CaGe (Cmcm)
functional: r2SCAN
mass density: 3.80 g/cm^3
cohesive energy (E_coh): 3.74 eV per atom
DOS at the Fermi level: 0.338 per eV per atom

Zr5Ge3Te (Cmcm)
functional: r2SCAN
mass density: 7.48 g/cm^3
energy relative to competing phases: 68 meV atom⁻¹
cohesive energy (E_coh): 5.58 eV per atom
DOS at the Fermi level: 0.36 per eV per atom

Ag3AsO4 (P-43n)
functional: r2SCAN
mass density: 6.64 g/cm^3
energy relative to competing phases: 9 meV atom⁻¹
cohesive energy (E_coh): 3.60 eV per atom
measured: density = 6.657 g/cm³

RaCa7W7MoO32 (P1)
functional: r2SCANh
mass density: 6.14 g/cm^3
energy relative to competing phases: 24 meV atom⁻¹

AuCO3 (Cmcm)
functional: r2SCAN
mass density: 6.36 g/cm^3
cohesive energy (E_coh): 4.62 eV per atom

skutterudite CoAs3
functional: r2SCAN+rVV10
mass density: 6.90 g/cm^3
energy relative to competing phases: -75 meV atom⁻¹
cohesive energy (E_coh): 3.85 eV per atom
measured: density = 6.73 g/cm³ (skutterudite)

TaCoGe (F-43m)
functional: r2SCAN
mass density: 11.43 g/cm^3
energy relative to competing phases: -202 meV atom⁻¹
cohesive energy (E_coh): 5.99 eV per atom

KYZn4P4 (P-3m1)
functional: r2SCAN+rVV10
mass density: 4.25 g/cm^3
energy relative to competing phases: -29 meV atom⁻¹
cohesive energy (E_coh): 3.35 eV per atom

Rb2VPN4 (F-43m)
functional: r2SCAN
mass density: 4.18 g/cm^3
energy relative to competing phases: -43 meV atom⁻¹
cohesive energy (E_coh): 4.44 eV per atom

chalcopyrite BeSnP2
functional: r2SCAN
mass density: 3.96 g/cm^3
energy relative to competing phases: 4 meV atom⁻¹
cohesive energy (E_coh): 3.75 eV per atom

SrLa2Co2ThO8 (P4/nbm)
functional: HSE06
mass density: 7.02 g/cm^3
energy relative to competing phases: 39 meV atom⁻¹

NaAgSc2O4 (P2/m)
functional: r2SCAN+rVV10
mass density: 4.94 g/cm^3
energy relative to competing phases: 62 meV atom⁻¹
cohesive energy (E_coh): 5.79 eV per atom

Pb4Bi5Te5 (Imm2)
functional: r2SCAN+rVV10
mass density: 8.66 g/cm^3
energy relative to competing phases: 56 meV atom⁻¹
cohesive energy (E_coh): 2.95 eV per atom
DOS at the Fermi level: 0.19 per eV per atom

GeTe (Pca21)
functional: r2SCAN+D4
mass density: 5.61 g/cm^3
energy relative to competing phases: 58 meV atom⁻¹
measured: GeTe (R3m): density = 6.14 g/cm³

Pd29Se4 (P-42m)
functional: r2SCAN+rVV10
mass density: 10.56 g/cm^3
energy relative to competing phases: 41 meV atom⁻¹
cohesive energy (E_coh): 4.30 eV per atom
DOS at the Fermi level: 1.03 per eV per atom

MgIn2N2 (R-3m)
functional: r2SCAN
mass density: 6.45 g/cm^3
energy relative to competing phases: 14 meV atom⁻¹
cohesive energy (E_coh): 3.56 eV per atom

Cs2GaAlTe4 (C2/c)
functional: r2SCAN+rVV10
mass density: 4.65 g/cm^3
energy relative to competing phases: -5 meV atom⁻¹
cohesive energy (E_coh): 3.25 eV per atom

Li3Ga2O3(BO3) (Cmc21)
functional: r2SCAN+rVV10
mass density: 3.69 g/cm^3
cohesive energy (E_coh): 5.19 eV per atom

CaPd3O4 (Pm-3n)
functional: r2SCAN
mass density: 7.35 g/cm^3
energy relative to competing phases: -104 meV atom⁻¹
cohesive energy (E_coh): 4.57 eV per atom

Tc3NiPd2 (P63/mmc)
functional: r2SCAN
mass density: 11.36 g/cm^3
energy relative to competing phases: 80 meV atom⁻¹
cohesive energy (E_coh): 5.29 eV per atom
DOS at the Fermi level: 0.77 per eV per atom

SrMoN2 (P63/mmc)
functional: r2SCAN
mass density: 7.13 g/cm^3
energy relative to competing phases: 173 meV atom⁻¹
cohesive energy (E_coh): 5.03 eV per atom

Mg8(IO3)(SO4)7F (Cm)
functional: r2SCAN0
mass density: 3.22 g/cm^3
energy relative to competing phases: 48 meV atom⁻¹

ZrSi2-type HfSi2
functional: r2SCAN
mass density: 8.02 g/cm^3
energy relative to competing phases: 10 meV atom⁻¹
cohesive energy (E_coh): 5.79 eV per atom
DOS at the Fermi level: 0.21 per eV per atom
measured: density = 8 g/cm³

GaAlS3 (R3m)
functional: r2SCAN+rVV10
mass density: 3.28 g/cm^3
energy relative to competing phases: 6 meV atom⁻¹
cohesive energy (E_coh): 4.24 eV per atom